Calculated properties

Task: estimate the PBE0 result for Cd2SiGeP2As2 in P1.
Answer: calculated E_gap 2.26 eV

Task: estimate the HSE result for a thin film exposing the (11-20) face of FrLuSe2 (film thickness ~8 Å, plane indexed on the ordered lattice, Tl replacing the outermost Fr atoms).
Answer: calculated E_gap 2.25 eV

Q: What does HSE give for the (11-20) surface of rhombohedral ScSnO2 in R-3m, #166 (t_film = 4.8 Å)?
A: The calculated E_gap is 0.00 eV.

Task: estimate the HSE result for orthorhombic NiSbAs in Pmn21, #31.
Answer: calculated E_gap 0.00 eV

Task: estimate the PBEsol+U+SOC result for BaEuCu2Ga4 in Amm2.
Answer: calculated E_gap 0.00 eV

Task: estimate the B3PW91 result for monoclinic GaNbO4 (gallium niobate) in P2/c, #13.
Answer: calculated E_gap 5.05 eV

Task: estimate the r²SCAN result for the (110) surface of orthorhombic BaPdS2 in Cmcm, #63 (t_film = 17.0 Å).
Answer: calculated E_gap 0.52 eV

Task: estimate the GGA-PBEsol result for the (100) surface of tetragonal BaCuAs in I41md, #109 (t_film = 8.8 Å).
Answer: calculated E_gap 0.00 eV

Task: estimate the GAM result for the (11-20) surface of trigonal BaIrSbO6 in P312, #149 (t_film = 10.6 Å).
Answer: calculated E_gap 0.16 eV

Q: What does GGA-PBEsol give for the (010) surface of Rb3LuF6 in C2/m (6.6 Å film)?
A: The calculated E_gap is 4.77 eV.

Task: estimate the HISS result for SrNiCuSi in P-6m2.
Answer: calculated E_gap 0.00 eV

Task: estimate the PBEsol+SOC result for tetragonal VCo3Ni4 in I4/mmm, #139.
Answer: calculated E_gap 0.00 eV

Task: estimate the HSE result for the (010) surface of orthorhombic KTlCdSnTe4 in I222, #23 (t_film = 12.6 Å).
Answer: calculated E_gap 2.04 eV

Q: What does HSE give for the (100) surface of Sr2Ag in Pnma (8.8 Å film)?
A: The calculated E_gap is 0.00 eV.

Task: estimate the r²SCAN result for the (100) surface of monoclinic RhAu3Cu4 in C2/m, #12 (t_film = 10.0 Å).
Answer: calculated E_gap 0.00 eV

Task: estimate the HSE03 result for orthorhombic Pd2Al in Pnma, #62.
Answer: calculated E_gap 0.00 eV

Q: What does GGA-PBEsol give for a thin film exposing the (100) face of Zr2PdH2 (slab thickness of about 8 Å)?
A: The calculated E_gap is 0.00 eV.

Task: estimate the SCAN result for orthorhombic AlSbO4 (aluminum antimonate) in Pnc2, #30.
Answer: calculated E_gap 2.69 eV

Q: What does mTASK give for KH2MnPO5 in Pmn21 (remark: not the ground state)?
A: The calculated E_gap is 5.34 eV.

Task: estimate the rev-vdW-DF2 result for the (0001) surface of Mg2Sc3Pd4 in P-3m1 (8.7 Å film).
Answer: calculated E_gap 0.00 eV

Task: estimate the r2SCAN+SOC result for the (001) surface of Pb2CdS3 in Cmcm (11.7 Å film).
Answer: calculated E_gap 1.42 eV

Task: estimate the HSE12 result for a (100) film of Tc2P3 (about 10 Å thick).
Answer: calculated E_gap 0.00 eV

Q: What does GGA-PBEsol give for monoclinic Ge2CSn3Si2 in Cm, #8?
A: The calculated E_gap is 0.00 eV.

Q: What does HSE give for tetragonal ErCo2Ge2 in I4/mmm, #139?
A: The calculated E_gap is 0.00 eV.

Task: estimate the N12-SX result for the (010) surface of orthorhombic Mg2ZnO3 in Cmmm, #65 (t_film = 12.7 Å).
Answer: calculated E_gap 3.08 eV

Q: What does HISS give for the (010) surface of monoclinic Sr2Ga2Ge in C2/m, #12 (t_film = 8.4 Å)?
A: The calculated E_gap is 0.00 eV.

Task: estimate the HISS result for tetragonal NaAgIn2Te4 in I-42m, #121.
Answer: calculated E_gap 1.34 eV

Q: What does HSE12s give for the (110) surface of tetragonal Mg3PtAu2 in P4/mmm, #123 (t_film = 4.5 Å)?
A: The calculated E_gap is 0.00 eV.

Task: estimate the HISS result for the (11-20) surface of HfTi2SiC4 in P3m1 (5.0 Å film).
Answer: calculated E_gap 1.46 eV

Task: estimate the GGA-PBEsol result for the (100) surface of Sc3Zn7Ga2 in C2/m (4.2 Å film).
Answer: calculated E_gap 0.00 eV

Q: What does r²SCAN give for the (11-20) surface of trigonal CsCdTlCl6 in P312, #149 (t_film = 13.6 Å)?
A: The calculated E_gap is 2.37 eV.

Task: estimate the HSE12+SOC result for rhombohedral SbSeCl in R-3m, #166.
Answer: calculated E_gap 1.49 eV